Calculated properties

PET-OMAD-S (machine-learned potential) predicts that ordered Cs<sub>0.75</sub>K<sub>0.25</sub>Cl<sub>0.5</sub>I<sub>0.5</sub> in I4/mmm, tetragonal (remark: doubtful: the cell and its end members may not have kept one structure) has a mixing energy relative to K<sub>2</sub>ClI and Cs<sub>2</sub>ClI in the P4/mmm structure of 16.65 meV/atom.

DFT (PBEsol) gives ordered Cs<sub>0.5</sub>K<sub>0.5</sub>Cl<sub>0.5</sub>I<sub>0.5</sub> in P4/mmm, tetragonal a mixing energy relative to K<sub>2</sub>ClI and Cs<sub>2</sub>ClI in the P4/mmm structure of 40.29 meV/atom.